Crystal, System, Method, Remark, Result
"t-phase (P42/nmc) HfO2 containing 12.5 at.% Al on a cation basis and compensating V_O on 3.12% of the O sites, with Al successively filling adjacent cation planes parallel to (001) of the polar phase", "stress-free, Hf28Al4O62 cell", r2SCAN meta-GGA, "not checked against measurements; the tetragonal cell is distorted, and is tetragonal only on average", mean high-frequency relative permittivity 4.42
non-crystalline SiO2 with 1 mol of OH per 6 mol of Si (simulation cell Si36O75H6), "reaction Si-O + HF → Si-F + H-O of one molecule with one Si-O bond, at one 1.62 Å bond picked for a low product, with the attacked Si bonded to 4 O, and the leaving O to 2 Si at an angle of 138° to the bond, at the transition state", r2SCAN+rVV10, the glass is a bond-switching model, QTAIM charge of the attacked Si center 3.26 e; AIM charge on the departing oxygen atom -1.57 e; net Bader charge on the reacting molecule's F -0.79 e; Bader charge q(H) of the transferred atom 0.69 e